First-principles data

Compound, Symmetry, Theory, Theoretical electronic band gap [eV], lab value
trigonal titanium(IV) oxide (TiO2), "P3121, no. 152", HSEsol, 5.03, TiO2 (tetragonal): band gap = 3.05 eV